tetragonal CuRh4Zn5 (space group P4/mmm, No. 123) was studied in r2SCAN, where its electrons per atom (filled shells, Rh 4d) equals 8.7, its band centre from the Fermi level (filled shells, Rh 4d) equals -2.03 eV, its electrons per atom (filled shells, Cu 3d) equals 9.8, its band centre from the Fermi level (filled shells, Cu 3d) equals -3.37 eV, its electrons per atom (filled shells, Zn 3d) equals 10 and its band centre from the Fermi level (filled shells, Zn 3d) equals -6.95 eV.
Ba2Ni2Al (space group C2/c) was studied in r2SCAN, where its electrons per atom (filled shells, Ba 5p) equals 6.0, its band centre from the Fermi level (filled shells, Ba 5p) equals -13.90 eV, its electrons per atom (filled shells, Ni 3d) equals 9.1, its band centre from the Fermi level (filled shells, Ni 3d) equals -1.46 eV, its electrons per atom (filled shells, Al 3p) equals 2.8 and its band centre from the Fermi level (filled shells, Al 3p) equals -2.16 eV.
Within r2SCAN+rVV10, CaSnSiS4 (space group P21/m) is found to have an electrons per atom (filled shells, Sn 5s) of 1.9, a band centre from the valence band top (filled shells, Sn 5s) of -4.99 eV, an electrons per atom (filled shells, Sn 5p) of 1.5, an electrons per atom (filled shells, Si 3p) of 2.3, an electrons per atom (filled shells, S 3p) of 4.8 and a band centre from the valence band top (filled shells, S 3p) of -2.26 eV.
orthorhombic Cr2Ga6Zr3 (space group Pmmn, No. 59) was studied in r2SCAN, where its electrons per atom (filled shells, Ga 4p) equals 2.2 and its band centre from the Fermi level (filled shells, Ga 4p) equals -3.24 eV.
Within r2SCAN, hexagonal AlCCrNb (space group P6_3mc, No. 186) is found to have an electrons per atom (filled shells, Nb 4d) of 4.1, a band centre from the Fermi level (filled shells, Nb 4d) of -3.00 eV, an electrons per atom (filled shells, Cr 3d) of 5.0, a band centre from the Fermi level (filled shells, Cr 3d) of -2.48 eV, an electrons per atom (filled shells, Al 3p) of 2.2 and a band centre from the Fermi level (filled shells, Al 3p) of -3.12 eV.
orthorhombic Ag2Cs2Te4Zr (space group C222, No. 21) was studied in r2SCAN+rVV10, where its electrons per atom (filled shells, Te 5s) equals 1.8, its band centre from the valence band top (filled shells, Te 5s) equals -10.63 eV, its electrons per atom (filled shells, Te 5p) equals 4.8 and its band centre from the valence band top (filled shells, Te 5p) equals -1.93 eV.
Within r2SCAN, orthorhombic NbRu4Zr3 (space group Pmmm, No. 47) is found to have an electrons per atom (filled shells, Zr 4d) of 2.9, a band centre from the Fermi level (filled shells, Zr 4d) of -3.23 eV, an electrons per atom (filled shells, Nb 4d) of 4.0, a band centre from the Fermi level (filled shells, Nb 4d) of -3.36 eV, an electrons per atom (filled shells, Ru 4d) of 7.3 and a band centre from the Fermi level (filled shells, Ru 4d) of -3.15 eV.
Within r2SCAN, Cs3RbV2O7 (space group C2/m) is found to have an electrons per atom (filled shells, Cs 5p) of 5.9, a band centre from the valence band top (filled shells, Cs 5p) of -6.40 eV, an electrons per atom (filled shells, Rb 4p) of 6.0, a band centre from the valence band top (filled shells, Rb 4p) of -8.96 eV, an electrons per atom (filled shells, V 3d) of 3.0 and a band centre from the valence band top (filled shells, V 3d) of -2.46 eV.
rhombohedral GeP (germanium phosphide) (space group R3m, No. 160) was studied in r2SCAN+rVV10, where its electrons per atom (filled shells, Ge 4s) equals 1.3, its band centre from the Fermi level (filled shells, Ge 4s) equals -10.33 eV, its electrons per atom (filled shells, Ge 4p) equals 2.5, its electrons per atom (filled shells, P 3p) equals 3.5 and its band centre from the Fermi level (filled shells, P 3p) equals -4.03 eV.
Within r2SCAN, tetragonal AlPd2V (space group P4/mmm, No. 123) is found to have an electrons per atom (filled shells, Pd 4d) of 9.3, a band centre from the Fermi level (filled shells, Pd 4d) of -3.95 eV, an electrons per atom (filled shells, V 3d) of 3.8, a band centre from the Fermi level (filled shells, V 3d) of -1.29 eV, an electrons per atom (filled shells, Al 3p) of 2.2 and a band centre from the Fermi level (filled shells, Al 3p) of -4.42 eV.
orthorhombic GaNb2Pd8 (space group Immm, No. 71) was studied in r2SCAN, where its electrons per atom (filled shells, Ga 4p) equals 2.3 and its band centre from the Fermi level (filled shells, Ga 4p) equals -3.62 eV.
Within r2SCAN, monoclinic BiInSn4 (space group C2/m, No. 12) is found to have an electrons per atom (filled shells, In 5s) of 1.4, a band centre from the Fermi level (filled shells, In 5s) of -4.66 eV, an electrons per atom (filled shells, In 5p) of 1.7, a band centre from the Fermi level (filled shells, In 5p) of -3.78 eV, an electrons per atom (filled shells, Sn 5s) of 1.6 and a band centre from the Fermi level (filled shells, Sn 5s) of -6.73 eV.
monoclinic BRbS4Th (space group P2_1/m, No. 11) was studied in r2SCAN, where its electrons per atom (filled shells, S 3p) equals 4.5 and its band centre from the valence band top (filled shells, S 3p) equals -2.12 eV.
K4HgBi2 (space group R-3m) was studied in r2SCAN+rVV10, where its electrons per atom (filled shells, Bi 6p) equals 4.5 and its band centre from the valence band top (filled shells, Bi 6p) equals -0.74 eV.
tetragonal GaPdSb (space group P4_2/mmc, No. 131) was studied in r2SCAN, where its electrons per atom (filled shells, Sb 5s) equals 1.6, its band centre from the Fermi level (filled shells, Sb 5s) equals -9.61 eV, its electrons per atom (filled shells, Sb 5p) equals 3.1 and its band centre from the Fermi level (filled shells, Sb 5p) equals -4.00 eV.
Within r2SCAN+rVV10, Cs2MgBr3Cl (space group Immm) is found to have an electrons per atom (filled shells, Cs 5p) of 6.0, a band centre from the valence band top (filled shells, Cs 5p) of -6.24 eV, an electrons per atom (filled shells, Br 4p) of 5.8, a band centre from the valence band top (filled shells, Br 4p) of -0.82 eV, an electrons per atom (filled shells, Cl 3p) of 5.8 and a band centre from the valence band top (filled shells, Cl 3p) of -1.61 eV.
Ca3HfNb3N8 (space group R-3m) was studied in r2SCAN, where its electrons per atom (filled shells, Hf 5d) equals 2.1, its band centre from the Fermi level (filled shells, Hf 5d) equals -4.32 eV, its electrons per atom (filled shells, Nb 4d) equals 2.9, its band centre from the Fermi level (filled shells, Nb 4d) equals -4.65 eV, its electrons per atom (filled shells, N 2p) equals 4.3 and its band centre from the Fermi level (filled shells, N 2p) equals -3.79 eV.
orthorhombic Ba2Ge3Ni (space group Fmmm, No. 69) was studied in r2SCAN, where its electrons per atom (filled shells, Ge 4p) equals 3.3 and its band centre from the Fermi level (filled shells, Ge 4p) equals -2.35 eV.
Within r2SCAN, monoclinic Bi5K3O24P6 (space group C2/c, No. 15) is found to have an electrons per atom (filled shells, P 3p) of 1.0, a band centre from the valence band top (filled shells, P 3p) of -4.95 eV, an electrons per atom (filled shells, O 2p) of 5.0 and a band centre from the valence band top (filled shells, O 2p) of -2.77 eV.
orthorhombic Pb2PtRb (space group Cmcm, No. 63) was studied in r2SCAN, where its electrons per atom (filled shells, Rb 4p) equals 6.0, its band centre from the Fermi level (filled shells, Rb 4p) equals -12.27 eV, its electrons per atom (filled shells, Pt 5d) equals 9.1, its band centre from the Fermi level (filled shells, Pt 5d) equals -2.77 eV, its electrons per atom (filled shells, Pb 6s) equals 1.7 and its band centre from the Fermi level (filled shells, Pb 6s) equals -8.33 eV.
Within r2SCAN, monoclinic Ca2RhZn (space group P2_1/m, No. 11) is found to have an electrons per atom (filled shells, Rh 4d) of 9.0, a band centre from the Fermi level (filled shells, Rh 4d) of -1.84 eV, an electrons per atom (filled shells, Zn 3d) of 10 and a band centre from the Fermi level (filled shells, Zn 3d) of -7.30 eV.
monoclinic MgO4Ti2 (space group P2_1, No. 4) was studied in r2SCAN+U, where its electrons per atom (filled shells, Ti 3d) equals 2.2, its band centre from the valence band top (filled shells, Ti 3d) equals -3.54 eV, its electrons per atom (filled shells, O 2p) equals 5.1 and its band centre from the valence band top (filled shells, O 2p) equals -5.10 eV.
Within r2SCAN+U, RbV(HPO3)2 (space group Cmc21) is found to have an electrons per atom (filled shells, Rb 4p) of 6.0, a band centre from the valence band top (filled shells, Rb 4p) of -10.14 eV, an electrons per atom (filled shells, V 3d) of 3.0, a band centre from the valence band top (filled shells, V 3d) of -2.49 eV, an electrons per atom (filled shells, H 1s) of 1.1 and a band centre from the valence band top (filled shells, H 1s) of -5.57 eV.
orthorhombic Bi3Mg7N2 (space group Cmmm, No. 65) was studied in r2SCAN+rVV10, where its electrons per atom (filled shells, Bi 6s) equals 1.9, its band centre from the Fermi level (filled shells, Bi 6s) equals -10.84 eV, its electrons per atom (filled shells, Bi 6p) equals 4.7, its band centre from the Fermi level (filled shells, Bi 6p) equals -2.28 eV, its electrons per atom (filled shells, N 2p) equals 5.0 and its band centre from the Fermi level (filled shells, N 2p) equals -3.36 eV.